First-principles data

r²SCAN predicts that Co5Al3 in Cmmm has a slope of ln(magnetic moment) vs. ln(volume) of 0.56 and a bulk modulus of 189 GPa.
r²SCAN predicts that Y3AgAl3 in C2/m has a slope of ln(magnetic moment) vs. ln(volume) of -0.61 and a bulk modulus of 71.1 GPa.
r²SCAN predicts that tetragonal CrMn₂Pt in P4/mmm has a slope of ln(magnetic moment) vs. ln(volume) of 0.67 and a bulk modulus of 130 GPa.
r²SCAN predicts that Cr3RhN in Pm-3m has a slope of ln(magnetic moment) vs. ln(volume) of 1.27 and a bulk modulus of 163 GPa.
r²SCAN predicts that tetragonal Zr₄NbZn₅ in P4/mmm has a slope of ln(magnetic moment) vs. ln(volume) of 2.33 and a bulk modulus of 120 GPa.
r²SCAN gives tetragonal Ti₂RhAu in P4/mmm a slope of ln(magnetic moment) vs. ln(volume) of 1.51 and a bulk modulus of 171 GPa.
r2SCAN+U predicts that Ni5VO4(BO3)2 in Pmc21 has a slope of ln(magnetic moment) vs. ln(volume) of 0.09 and a bulk modulus of 190 GPa.
r²SCAN gives cubic WMn₄Ir in F4̄3m a slope of ln(magnetic moment) vs. ln(volume) of 2.30 and a bulk modulus of 192 GPa.